DFT results

Formula  Symmetry  Theory  Remark  Highest phonon wavenumber at q = 0 (without LO–TO splitting) [cm^-1]
Ru7Si2O12  C2/c  MACE-MPA-0 (machine-learned potential)  doubtful: it relaxed to a cell whose proportions differ from the given one's by over 8%; without LO-TO splitting  693